orthorhombic TiV₂NbO₈ (Pmmm) (at a pressure of 20 GPa) was studied in PBE, where its net moment equals 0.23 μB/atom.
Within rSCAN, monoclinic YLuSi₂O₇ (C2) is found to have a mean electron mass of 0.51 m_e.
A15 triniobium aluminide (-1% (001) biaxial strain) was studied in PBEsol, where its volume equals 16.8 Å³/atom.
rhombohedral K₃SbTe₄ (R3c) was studied in PBEsol+D3(BJ), where its calculated band gap equals 0.31 eV.